Simulation summary

GGA-PBEsol gives a 2D form of Hf₃TiS₈ a calculated band gap of 0.55 eV.

GGA-PBEsol gives rhombohedral NaBiZr₂O₆ (R3) (-2% (101̄0) biaxial strain) a static dielectric constant ε0 of 32.0.

GGA-PBEsol predicts that cubic PdNiSi (F4̄3m) has a volume per atom of 14.1 Å3/atom.

GGA-PBEsol predicts that SrCaHf2O6 (Pmm2) has a formation enthalpy of -3.43 eV per atom.

GGA-PBE predicts that monoclinic PtNi₄CuAl₆ (Pm) (uniaxial [010] strain of +1%) has a calculated band gap of 0.00 eV.

SevenNet-l3i5 (machine-learned potential) gives rhombohedral H₂SnMoO₆ (R3̄) (remark: without LO-TO splitting) an ω_max(Γ) of 1268 1/cm.

PET-OMAD-S+D3(BJ) (machine-learned potential) predicts that Ag2CO3 (P21/m) (+4.5% biaxial strain in the (100) plane, other dimensions held) has a lowest zone-center optical phonon frequency (negative if imaginary) of 10.91 1/cm.

PET-OMAD-S (machine-learned potential) gives orthorhombic InAl₂N₂As (Imm2) a formation enthalpy of -0.58 eV per atom.

r²SCAN gives hexagonal InAl₃ (P6̄m2) a lowest zone-center optical phonon frequency (negative if imaginary) of 37.34 1/cm.

rigid-ion Morse (force field) gives tetragonal Sr₂CaTi₂O₇ (I4mm) (+0.75% (100) biaxial strain) an E(ε) − E(0) of 1.042 meV/atom and a mean biaxial stress (tension positive) of 1.730 GPa.

LDA predicts that Fe4Co3Ni (Cmmm) has a net magnetic moment μ of 2.00 μ_B/atom.

GGA-PBE gives Co2Ni2GeSi3 (Pm) (-3% biaxial strain in the (100) plane) a near-Fermi-level density of states (DOS, window half-width ≈ 0.2 eV) of 0.361 states/eV per atom.